Simulation summary

formula  symmetry  theory  formation energy per atom [eV/atom]
ordered Zr0.5Ti1.5S3  P-31c, No. 163  r²SCAN  -1.66